electron-impact cracking of SbCl₂(SH) gas to SbCl₂⁺ + SH + 2e⁻ by B2GP-PLYP-D3(BJ)//ωB97X-D3(BJ) (remark: not checked against measurements) → 0 K thermochemical threshold energy 10.84 eV
amorphous SiCN:H with a hydrogen content of 39 at.% (simulation cell Si₃₆N₂₂C₂₈H₅₄), one N2 molecule, most stable location in one simulation box, center-to-nearest-atom distance in undisturbed glass: 2.2 Å, shortest contact: N···H 2.47 Å by r2SCAN+rVV10 (remark: not checked against measurements; the glass is a bond-switching model) → dissolution energy (referenced to the free gas, negative if favorable) -0.11 eV, solution-energy zero-point correction ΔE_ZPE 0.03 eV
the gas-phase ligand exchange MoO2F2 + BH3 → MoH(O)2F + BH2F by ωB97X-D3(BJ) → 298 K reaction entropy at 1 bar 21.4 J/(mol K), vibrational zero-point term in ΔrH 2.6 kJ/mol
gas-phase reaction AlH2(NHMe) → AlH + MeNH2 by PBE0-D3(BJ) (remark: not checked against measurements) → HTS − H_reactants at 298 K, single step 268.2 kJ/mol, activation entropy ΔS‡ at T = 298 K and p = 1 bar for a single step 6 J/(mol K)
amorphous InGaZnO4 (cooled at 3 K/ps), O atom (neighbours Zn at 1.96 Å (which has 4 O), In at 2.04 Å (6 O), In at 2.09 Å (6 O); 2.54 Å from the defect) at interstitial H (charge -1; as H on metal; nearest metals Ga at 1.7 Å, Zn at 1.8 Å, Ga at 2.5 Å, In at 2.9 Å and In at 3.2 Å) by LAK ΔSCF on r2SCAN geometries (remark: not checked against measurements; a learned potential made the glass; usually not the lowest form at this charge; without the cell's charged background, about 0.2 eV higher per unit of positive charge) → O 1s binding energy relative to the average for oxygen in the defect-free film -1.16 eV
Ni2Ta9S6 (space group P-62m), r2SCAN structure by HSE06 → ρλ along the a axis at constant λ 142 ×10⁻¹⁶ Ω m², product of bulk resistivity and electron mean free path for current along c, with constant mean free path 23.1 ×10⁻¹⁶ Ω m², resistivity times electron mean free path (same λ for all states, from the directional mean of the conductivity) 52.3 ×10⁻¹⁶ Ω m²
a-HfO₂ slab with 6.7 surface OH per nm², reaction O-H* + HfCl4 → O-HfCl3* + HCl at a full inhibitor layer of 2,2,6,6-tetramethyl-3,5-heptanedione (enol) (bound by Hthd + OH* → C11H19O2* + H2O; 1.7 per nm²), slab cell with a surface area of 1.19 nm² by optB88-vdW//r2SCAN+rVV10 (remark: not checked against measurements; a surface atom is drawn up, over an unknown barrier; an unconfirmed saddle; one patch of a glass that a learned potential made) → transition-state energy relative to the separated reactants 0.38 eV, Ea from the adsorbed state 0.97 eV, ETS(inhibited) − ETS(uninhibited), each at its best site 1.87 eV
one Pd atom on free-standing monolayer 1H-MoS2 with two S vacancies, one in each face and as close as they can be, at 6% biaxial tension, at the transition state for passing through by r2SCAN+rVV10 → distance of the atom from the monolayer mid-plane 0.37 angstrom, QTAIM charge of Pd -0.62 e, d_min(Pd–Mo) 2.40 angstrom, sheet deformation energy 0.59 eV
sapphire (Al₂O₃), Fe in an interstitial position (Feᵢ), charge -1, spin 1/2, about C1 symmetry, nucleus: Fe with 3 O at 1.86 to 2.08 Å and 3 Al at 2.14 to 2.26 Å, part of the defect and with the most spin by DD-PBE0 on HSE06 geometries (remark: transition-metal guests' couplings missed their lab check; this charge is never the stable one; the orbital term is left out, and may be large) → isotropic ⁵⁷Fe hyperfine coupling constant A_iso -51.0 MHz, anisotropic ⁵⁷Fe hyperfine coupling constant b (A∥ = a + 2b) -15.2 MHz
beta-Ga₂O₃, O–O defect pair (Oᵢ–Oᵢ), charge -1, spin 1/2, about Ci symmetry, nucleus: Ga with 6 O at 1.93 to 2.13 Å, 2.6 Å from the atom with the most spin, mean of 2 alike by HSE06 (remark: this charge is never the stable one) → ⁶⁹Ga quadrupolar coupling constant CQ 14.7 MHz, ηQ 0.68, N↑ − N↓ in the atom's Voronoi cell -0.002 electrons, l = 1 component of the spin population in the atom's PAW sphere -0.001 electrons
gas-phase EI fragmentation AsH₂I + e⁻ → [AsHI]⁺ + H + 2e⁻ by PBE0-D3(BJ)//ωB97X-D3(BJ) (remark: not checked against measurements) → 0 K thermochemical threshold energy 11.35 eV
the reaction NH2NH* → NH2N* + H* on Mo(111) by harmonic transition-state theory on optB88-vdW//rev-vdW-DF2 (remark: the same calculation in rev-vdW-DF2 missed its lab check on barriers) → log10(kf/s⁻¹) at 200 °C 2.4, log10(kf/s⁻¹) at 300 °C 4.3, log10(kf/s⁻¹) at 400 °C 5.6, log10(k_rev/s⁻¹) at 300 °C, per site at unit coverages 0.7
Y₃Al₅O₁₂ garnet, Mo in an interstitial position (Moᵢ) by HSE06 (remark: a lower state may be missing; a further charge may be stable; the carriers may be the host's own; a charge may not be stable; this method missed its lab check) → most positive stable charge 6 e
a-In–Ga–Zn–O with cation ratio In:Ga:Zn = 3:1:2, Zn atom (bonded to 5 O; 3.46 Å from the defect) at an O vacancy holding two H (charge +2; as one H on metal and a hydroxyl; the missing O was bonded to 2 In and 1 Ga; nearest metals In at 2.1 Å, In at 2.4 Å, Ga at 2.4 Å, Ga at 3.2 Å and Zn at 3.5 Å) by LAK on r2SCAN geometries (remark: such values missed their lab check; a learned potential made the glass) → ⁶⁷Zn C_Q 22.3 MHz
bare ruthenium(0001), reaction Hf(NMe2)4 → C8H23HfN4* + H* (by C-H scission; Hf(NMe2)4 = tetrakis(dimethylamido)hafnium) at a full inhibitor layer of trichloro(propyl)silane (bound by Si(nPr)Cl3 → SiC3H7Cl* + 2 Cl*; 1.3 per nm²), less one molecule per cell,, at a gas pressure of 10 Pa, in a 1.57 nm² simulation cell by transition-state theory on optB88-vdW//r2SCAN+rVV10 (remark: not checked against measurements; the inhibitors move aside, over an unknown barrier; with estimated vibrations) → log10 of the site-normalized net reaction rate in s⁻¹ at 150 °C, with competing channels neglected 4.1, log10 of the site-normalized net reaction rate in s⁻¹ at 250 °C, with competing channels neglected 4.1, log10 of the site-normalized net reaction rate in s⁻¹ at 350 °C, with competing channels neglected 4.0
gas-phase dissociation AlMe(OtBu)⁻ → AlMe + OtBu⁻ by ωB97M-V//ωB97X-D3(BJ) (remark: not checked against measurements) → ΔE_diss(0 K) 2.64 eV
Si-O bond breaking by the HF/H₃O⁺ pair in the water-solvated Si(CH₃)₃-OSiH₃ cluster model of a low-dielectric-constant organosilicate, 3 additional explicit water molecules, 1 M preassociated etchant, direct pathway without adduct formation by r2SCAN-D4/SMD//B3LYP-D4 (remark: this method missed its lab check; the change with temperature is unreliable) → log10(k_Eyring/s⁻¹) per bond at 80 °C with 1 mol/L pre-associated etchant -1.2
bilayer 3R-MoSe₂ with stacking sequence AbA-BcB from bottom to top, at 4 GPa vertical pressure, sites listed from the bottom up, capitals for anions by optB86b-vdW (remark: not checked against measurements) → electrostatic potential step Δφ across the slab (vacuum above minus below) -95.9 mV, rigid-layer shear (C) mode frequency 27.6 cm-1, interlayer breathing mode frequency in the rigid-layer approximation 47.4 cm-1, energy difference between the two topmost valence bands at K 110 meV, ΔV (electrostatic potential averaged over atomic sites, top layer − bottom layer) -90.9 mV
a-Si₃N₄ with 4.3 NH₂/nm² and 4.3 NH/nm², HfCl4 adsorbed on a full inhibitor layer of butylamine (bound by BuNH2 → C4H11N*; 1.7 per nm²), less one molecule per cell,, slab cell with a surface area of 1.16 nm² by transition-state theory on rev-vdW-DF2//r2SCAN+rVV10 (remark: not checked against measurements; one patch of a glass that a learned potential made; the slab has a lower form; with estimated vibrations) → activation energy of non-dissociative desorption at 250 °C (Arrhenius) 2.43 eV, log10 of the molecular desorption rate constant in s⁻¹ at 150 °C -10.2, log10 of the molecular desorption rate constant in s⁻¹ at 250 °C -4.6, log10 of the molecular desorption rate constant in s⁻¹ at 350 °C -0.9
intermediate in the aqueous cleavage of the Si-O bond of Si(OH)3-OSiF3 (a cluster model of SiO2) by acid hydrolysis with H3O⁺, 3 further explicit waters, etchant at 1 mol/L, associative path; at this point: adduct by B3LYP-D4/C-PCM → distance between the central Si and the leaving O 1.729 angstrom
native oxide of tungsten, modeled as amorphous WO₃ with 4.1 OH per nm², MoO2Cl2 adsorbed, at a gas pressure of 10 Pa, in a 1.46 nm² simulation cell by transition-state theory on rev-vdW-DF2//r2SCAN+rVV10 (remark: not checked against measurements; one patch of a glass that a learned potential made) → lg θeq for molecular adsorption at 250 °C, with no reactions considered -8.6
[Ti(C₃H₂O₄)(OH)₃(H₂O)]− in water, octahedral, singlet, ligand bound by 2 carboxyl O; ligand, in any protonation state: malonate by ωB97M-V/SMD//B3LYP-D4 with 12 explicit outer waters → total IAO charge on the outer water molecules -0.23 e
gas-phase reaction Al(CH3CH(CH2)CH3)2I → Al(CH3CH(CH2)CH3)(CH3CHCH2)I + CH3 by ωB97M(2)//PBE0-D3(BJ) (remark: not checked against measurements) → ΔHr(T = 298 K) 332.2 kJ/mol
gas-phase dissociative ionization e⁻ + GaCl2(SMe) → GaCl(SMe) + Cl⁺ + 2 e⁻ by PBE0-D3(BJ)//ωB97X-D3(BJ) (remark: not checked against measurements) → 0 K thermochemical threshold energy 17.14 eV